TaCrGe (#189), wavelength: 633, thickness: 10
functional: PBEsol
spectrally averaged (400–700 nm) volume-normalised absorption of a small nanosphere in water: 9.2 μm² per μm³
spectrally averaged (700–1350 nm) volume-normalised absorption of a small nanosphere in water: 3.2 μm² per μm³
avg. imaginary dielectric constant from band-to-band transitions (800–2500 nm): 39.3

Pr2ZnGe4 (Pnma), wavelength: 633, thickness: 10
functional: PBEsol
spectrally averaged (400–700 nm) volume-normalised absorption of a small nanosphere in water: 12.8 μm² per μm³
spectrally averaged (700–1350 nm) volume-normalised absorption of a small nanosphere in water: 4.0 μm² per μm³
avg. imaginary dielectric constant from band-to-band transitions (800–2500 nm): 48.7

Ho$_{5}$CuBi$_{3}$ (#193), wavelength: 633, thickness: 10
functional: r2SCAN
spectrally averaged (400–700 nm) volume-normalised absorption of a small nanosphere in water: 12.8 μm² per μm³
spectrally averaged (700–1350 nm) volume-normalised absorption of a small nanosphere in water: 8.2 μm² per μm³
avg. imaginary dielectric constant from band-to-band transitions (800–2500 nm): 23.4

BiSnTe (#164)
functional: r2SCAN+rVV10
spectrally averaged (400–700 nm) volume-normalised absorption of a small nanosphere in water: 11.2 μm² per μm³

MgIr$_{2}$O$_{6}$ (#150)
functional: r2SCAN
spectrally averaged (400–700 nm) volume-normalised absorption of a small nanosphere in water: 25.3 μm² per μm³

CuPS (#62)
functional: r2SCAN
spectrally averaged (400–700 nm) volume-normalised absorption of a small nanosphere in water: 5.9 μm² per μm³

Zr$_{6}$S (#22), wavelength: 633, thickness: 10
functional: r2SCAN
spectrally averaged (400–700 nm) volume-normalised absorption of a small nanosphere in water: 14.2 μm² per μm³
spectrally averaged (700–1350 nm) volume-normalised absorption of a small nanosphere in water: 4.3 μm² per μm³
avg. imaginary dielectric constant from band-to-band transitions (800–2500 nm): 51.2

SrIn (Fdd2)
functional: r2SCAN
spectrally averaged (400–700 nm) volume-normalised absorption of a small nanosphere in water: 21.6 μm² per μm³